DFT results

Within rev-vdW-DF2, cyclo[C(CC)CHCHCHCHCH] adsorbed on Mo(111) (remark: this method missed its lab check) is found to have an E_f (vs. CH₄(g), H₂(g)) of 6.71 eV. O interstitial defect in a low-density amorphous InGaZnO₄ network (4.75 g cm⁻³) (at a site where it rests at charge 0 as a peroxide ion, with O bonded to Ga at 1.91 Å, In at 2.21 Å, and O bonded to Zn at 2.06 Å, In at 2.22 Å, Fermi level at the conduction band minimum, against ½O2) was studied in HISS (remark: a learned potential made the glass; not checked against measurements, and a related check on crystals missed; a single hole may be bound too weakly; one site in one model; a lower form of another sort isn't counted), where its formation energy at charge -1 equals -0.38 eV. Within HISS, the molecular O₂ interstitial defect in amorphous InGaO (In/Ga = 1/2) (void-adjacent site where it sits as triplet O₂ in charge state 0, neither O bonded to a metal, EF at the CBM, relative to O₂ gas) (remark: a learned potential made the glass; not checked against measurements, and a related check on crystals missed; without dispersion; one site in one model) is found to have a formation energy at charge 0 of 1.18 eV. Within RPBE//rev-vdW-DF2, CC(O)O on the (111) surface of iridium (remark: the same calculation in rev-vdW-DF2 missed its lab check) is found to have an E_f [CH₄(g)/H₂O(g)/H₂(g) reference] of 4.37 eV. Within rev-vdW-DF2, CH₃C(CH₂)C(CH₃)CH₃ on the (0001) surface of ruthenium (remark: this method missed its lab check) is found to have an E_f (vs. CH₄(g), H₂(g)) of 3.28 eV. Within rev-vdW-DF2, atomic H adsorbed on Si-terminated tetragonal MoSi2(112) precovered with 1.6 N(CH3)2 per nm² (simulation cell of 1.24 nm² in the surface plane) (remark: this method missed its lab check on clean surfaces) is found to have an E_form (ref. H₂(g)) of -0.45 eV and an adsorption energy difference from the bare surface (positive if weaker) of 0.07 eV. N on O's site in amorphous In-Ga-Zn oxide (In:Ga:Zn = 3:2:1) (at an O site originally bonded to Ga at 1.98 Å, Ga at 2.11 Å, In at 2.12 Å, In at 2.19 Å, Fermi level at the conduction band minimum, against ½N2 and ½O2) was studied in HSE06 hybrid DFT (remark: a learned potential made the glass; not checked against measurements, and a related check on crystals missed; a single hole may be bound too weakly; one site in one model), where its formation energy at charge 0 equals 4.84 eV. N on O's site in amorphous In-Ga-Zn oxide (In:Ga:Zn = 1:4:1) (at an O site originally bonded to Ga at 1.83 Å, Ga at 1.92 Å, Ga at 2.15 Å, Fermi level at the conduction band minimum, against ½N2 and ½O2) was studied in DD-PBE0 (remark: a learned potential made the glass; not checked against measurements, and a related check on crystals missed; one site in one model), where its formation energy at charge -1 equals 2.92 eV. Ni(CH3N(CH3)CH2CHN(CH3)CH3) adsorbed on Al/Ni-terminated NiAl(110) was studied in rev-vdW-DF2 (remark: this method missed its lab check), where its energy of formation from Ni(s), CH₄(g), NH₃(g) and H₂(g) equals 5.37 eV. Within HSE06 hybrid DFT, F_O in amorphous In-Ga-Zn-O (In:Ga:Zn = 2:3:1) (n-type limit (EF at the CBM), chemical potentials set by ½F₂ and ½O₂, original first shell of the O site: Ga at 1.87 Å, In at 2.12 and 2.14 Å) (remark: a learned potential made the glass; not checked against measurements; one site in one model; includes a lasting rearrangement of the glass) is found to have a formation energy at charge -1 of -0.58 eV. Within r2SCAN meta-GGA, the Cl-for-O substitution in amorphous Ga-Zn oxide with 1 Ga to every 1 Zn (site: O, original coordination: 2 Ga (1.83, 1.88 Å) + 1 Zn (1.99 Å), Fermi level: CBM, reference states: ½Cl₂ and ½O₂) (remark: a learned potential made the glass; not checked against measurements; one site in one model; includes a lasting rearrangement of the glass) is found to have a formation energy at charge +1 of 2.22 eV. SiN(C(CH₃)(NCH₃))(CH₃)(ad) on the rhodium (111) crystal face was studied in r2SCAN+rVV10//rev-vdW-DF2 (remark: the same calculation in rev-vdW-DF2 missed its lab check; the slab's lower magnetic state isn't used), where its ΔE_form (ref. CH₄(g), NH₃(g), SiH₄(g), H₂(g)) equals 1.80 eV. Within HSE06 hybrid DFT, interstitial oxygen in amorphous indium gallium zinc oxide (In:Ga:Zn = 4:1:1) (at a site where it rests at charge 0 as a peroxide ion, with O bonded to Zn at 2.08 Å, In at 2.16 Å, and O bonded to In at 2.18 Å, In at 2.31 Å, Zn at 2.36 Å, Fermi level at the conduction band minimum, against ½O2) (remark: a learned potential made the glass; not checked against measurements, and a related check on crystals missed; one site in one model) is found to have a formation energy at charge 0 of 0.64 eV and a formation energy at charge -2 of -0.31 eV. Within RPBE//rev-vdW-DF2, SiI3 adsorbed on Ni/Si-terminated NiSi(111) (remark: the same calculation in rev-vdW-DF2 missed its lab check) is found to have an E_f [HI(g)/SiH₄(g)/H₂(g) reference] of -2.32 eV. Within optB88-vdW//rev-vdW-DF2, Al(CH₂CHCH₂)(C₂H₅)(ads) on IrAl(110) with Al/Ir termination (remark: the same calculation in rev-vdW-DF2 missed its lab check) is found to have a formation energy (reference species: Al(s), CH₄(g), H₂(g)) of 1.84 eV. F interstitial in amorphous In-Ga-O (In:Ga = 3:1) (fluoride site at q = -1, bond lengths F–Ga 1.95 Å and F–In 2.33 Å, EF at the CBM, referenced to ½F₂) was studied in HSE06 (relaxed in HSE06) (remark: a learned potential made the glass; not checked against measurements; one site in one model), where its formation energy at charge -1 equals -2.51 eV. Cl on O's site in amorphous In-Ga-Zn oxide (In:Ga:Zn = 5:1:3) (at an O site originally bonded to Ga at 1.79 Å, Zn at 1.88 Å, In at 2.10 Å, Fermi level at the conduction band minimum, against ½Cl2 and ½O2) was studied in HSE06 hybrid DFT (remark: a learned potential made the glass; not checked against measurements; one site in one model), where its formation energy at charge +1 equals 1.95 eV and its formation energy at charge -1 equals 3.95 eV. an interstitial N2 molecule in amorphous In-Ga-Zn oxide (In:Ga:Zn = 3:1:1) (at a site beside a void where it rests at charge 0 as an N2 molecule, with N bonded to no metal, and N bonded to In at 2.59 Å, Fermi level at the conduction band minimum, against N2 gas) was studied in HISS (remark: a learned potential made the glass; not checked against measurements; without dispersion; one site in one model), where its formation energy at charge 0 equals 1.56 eV. Within r2SCAN+rVV10//rev-vdW-DF2, cyclo[CH2CH2CH2CHCHCH] adsorbed on N/Ti-terminated TiN(100) (remark: the same calculation in rev-vdW-DF2 missed its lab check) is found to have an E_f (vs. CH₄(g), H₂(g)) of 5.37 eV. CHCHCHCCHO on the (111) surface of copper was studied in r2SCAN+rVV10//rev-vdW-DF2 (remark: the same calculation in rev-vdW-DF2 missed its lab check), where its E_f [CH₄(g)/H₂O(g)/H₂(g) reference] equals 7.79 eV. Within DD-PBE0, interstitial fluorine in amorphous indium gallium zinc oxide (In:Ga:Zn = 2:2:1) (fluoride site in the -1 state, F bound to 3 In (2.12, 2.18, 2.60 Å), EF at the CB edge, vs. ½F₂) (remark: a learned potential made the glass; not checked against measurements; one site in one model) is found to have a formation energy at charge -1 of -3.40 eV. Within r2SCAN meta-GGA, H_i near the Si₃N₄/GaN interface, both polar faces of GaN (2.5 Å into the amorphous Si3N4 from interface 2, the N face, (000-1), of GaN against Si3N4, bonded to 1 N at charge +1, bonded to 1 Si at charge -1, Fermi level at the VBM of GaN, against H2 molecules) (remark: one site in one model; not checked against measurements) is found to have a formation energy of the defect with charge q = +1 of -2.89 eV. Within rev-vdW-DF2, SiH₂SiH₂(ads) on CoSi₂(110) with Co/Si termination (remark: this method missed its lab check) is found to have an E_f (vs. SiH₄(g), H₂(g)) of -1.90 eV. a near-interface Si_C defect in SiO₂/4H-SiC(11-20) (0.3 Å into the 4H-SiC from interface 2, at a site bonded to 1 O + 3 Si, Fermi level at the VBM of 4H-SiC, against Si and graphite) was studied in HISS (remark: one site in one model; includes a wider rearrangement of the stack; its depth differs with its charge; not checked against measurements), where its formation energy of the defect with charge q = +2 equals -1.92 eV and its formation energy of the defect with charge q = -1 equals 5.75 eV. Within r2SCAN meta-GGA, Cl interstitial in amorphous Ga-Zn-O (Ga:Zn = 1:2) (site where it relaxes to chloride at q = -1, with a Cl–Ga bond of 2.44 Å and a Cl–Zn bond of 2.77 Å, Fermi level at the CBM, referenced to ½Cl₂) (remark: a learned potential made the glass; not checked against measurements; one site in one model) is found to have a formation energy at charge -1 of -1.44 eV.